Computed values

Formula & Space group & Functional & Computed band gap [eV] \\
\hline
rhombohedral bismuth chromium selenide BiCr$_4$Se$_8$ & R$\bar{3}$m & HSE06 & 0.0 \\
cubic cesium sodium copper fluoride Cs$_2$NaCuF$_6$ & Fm$\bar{3}$m & HSE06 & 4.1 \\